First-principles data

crystal  functional  work of separation W$_{sep}$ [J m⁻²]  d$_{min}$ (film–substrate) [Å]  potential step due to the interface dipole [eV]
TaON(100) on top of triclinic HfZrO$_{4}$(001) [baddeleyite (001)]  r2SCAN+rVV10  2.68  2.02  0.851
LiF(100) on top of BeO$_{2}$H$_{2}$(001)  r2SCAN+rVV10  0.352  1.64  -1.01